First-principles data

O vacancy near the interface of m-ZrO2(001) on a-SiO2, 2.6 Å from interface 2 on the m-ZrO2 side, 4-fold Zr-coordinated site by HSE06 (remark: one site in one model; this method missed its lab check) => isotropic 91Zr hyperfine parameter at the most spin-polarized atom in charge state +1 -14.5 MHz
Si substituting for Hf near the interface of orthorhombic-phase Hf0.5Zr0.5O2(100) on amorphous SiO2, a-SiO2 side, 0.1 Å from interface 1, site with 6 O nearest neighbors by HSE06 (remark: one site in one model; this method missed its lab check) => isotropic 91Zr hyperfine parameter at the most spin-polarized atom in charge state -1 -102.2 MHz
oxygen vacancy with incorporated hydrogen near the interface between amorphous ZrO2 and the amorphous Al2O3 beneath it, a-ZrO2 side of interface 1, d = 5.4 Å by HSE06 (remark: one site in one model; its depth differs with its charge; this method missed its lab check) => isotropic 91Zr hyperfine parameter at the most spin-polarized atom in charge state 0 -29.7 MHz